Computed values

FeCr3N4 [P4/mmm] | DFT (r2SCAN) | V/N 9.0 A^3/atom
NiMo6Te8 [P-1] | DFT (r2SCAN) | compression modulus 52 GPa
Zr2N2Te [I4/mmm] | hybrid DFT (HSE06) | V/N 17.3 A^3/atom
ScHf2NbC3N [Pmma] | DFT (r2SCAN) | V/N 11.9 A^3/atom
Sr2ZnAsN [P4/mmm] | DFT (r2SCAN) | enthalpy of formation -0.84 eV atom⁻¹
CaY4Bi5 [I4/m] | DFT (r2SCAN) | V/N 32.0 A^3/atom
TlAg4Mg8Ga3Se16 [P-4m2] | HSEsol | theoretical band gap with SOC 1.99 eV | mass per unit volume 4.69 g/cm³ | formation energy ΔE_cp relative to the most competing phases 21 meV/atom
AlMo3Si2ON8H3 (10-12) [P3m1] | r2SCAN+D4 (remark: may be polar) | γ_surf 3.30 J m⁻²